{"compound": "nickel oxide (NiO)", "system": "slab model of the (001) surface, thickness ≈ 8 Å", "method": "GGA-PBE", "remark": "not the ground state", "work function [eV]": 4.40}
{"compound": "orthorhombic palladium nickel germanide (PdNiGe2)", "space_group": "No. 31", "method": "MACE-MPA-0 (machine-learned potential)", "volume [Å³ per atom]": 15.2}
{"compound": "Cu2InAlO4", "space_group": "P-6m2", "system": "N substituting for O (site 4 of 4), 12.5% N", "method": "GGA-PBEsol", "lattice constant a [Å]": 3.082, "lattice constant c [Å]": 23.10, "mean distance from the doped site to its 4 nearest neighbours [Å]": 1.958, "change in volume per atom [%]": 0.976}
{"compound": "sphalerite ZnTe", "system": "(110) facet, film 6.6 angstroms in thickness", "method": "HSEsol", "electron affinity [eV]": 3.46, "experimental value": "ZnTe (F-43m): electron affinity = 3.5 eV (300 K)"}
{"compound": "orthorhombic NiGe", "space_group": "Pnma", "system": "(010) surface, 6.8 Å film", "method": "GGA-PBE", "remark": "doubtful: it includes the strain energy of another functional's geometry", "surface energy [J/m²]": 1.44}
{"compound": "orthorhombic intermetallic PdSn4", "space_group": "No. 68", "method": "PET-OMat-S (machine-learned potential)", "highest zone-centre vibration of the computed cell [cm⁻¹]": 154.1}
{"compound": "L12 Ni3Pd", "space_group": "No. 221", "method": "GGA-PBE", "elastic constant C11 [GPa]": 255.1, "elastic constant C12 [GPa]": 148.4, "elastic constant C44 [GPa]": 109.5, "Poisson's ratio (Hill average)": 0.306, "longitudinal speed of sound in a polycrystal [km/s]": 5.504, "transverse speed of sound in a polycrystal [km/s]": 2.911}
{"compound": "gallium selenide (GaSe)", "system": "zinc substitutional on gallium in a sheet, 1/18 substitution", "method": "GGA-PBE", "remark": "doubtful: the moment doesn't fit the electron count, so bands are partly filled on this k-mesh", "calculated widest gap near the Fermi level [eV]": 1.332, "calculated gap between filled and empty levels [eV]": 0.000}
{"compound": "TiSn2SiO8", "space_group": "P3m1", "method": "GGA-PBEsol", "mean electron effective mass [electron masses]": 0.72}
{"compound": "trigonal hafnium ruthenium bismuth arsenide (Hf3Ru3BiAs2)", "space_group": "No. 143", "method": "GGA-PBEsol", "density of states within about 0.4 eV of the Fermi level [states/eV per atom]": 0.508}
{"compound": "Cu2GeSe3", "space_group": "Cc", "system": "neutral Cu-on-Ge antisite, 36-atom cell, from the pure elements", "method": "PET-MAD-S 1.6 (machine-learned potential)", "formation energy [eV]": 0.21}
{"compound": "W2Ag", "space_group": "Fmmm", "method": "r²SCAN", "volume [Å³ per atom]": 16.3}
{"compound": "monoclinic TiSiN2O", "space_group": "No. 9", "system": "(010) facet, film 11.6 angstroms in thickness", "method": "HSE", "calculated smallest direct gap [eV]": 3.063}
{"compound": "cubic vanadium molybdenum cobalt silicide (VMo3Co4Si4)", "space_group": "No. 215", "method": "GGA-PBE", "remark": "doubtful", "density of states within about 0.4 eV of the Fermi level [states/eV per atom]": 0.915, "spin polarisation near the Fermi level [%]": 32.59}
{"compound": "In2GaB3Al2P8", "space_group": "Pm", "method": "r²SCAN", "formation energy [eV per atom]": -0.23}
{"compound": "Bi2InSbTe3Se3", "system": "neutral antimony antisite on the bismuth site (next to 4 Se and 2 Te) in a sheet, 20-atom host supercell", "method": "PBE+D3(BJ)", "electron affinity [eV]": 4.77}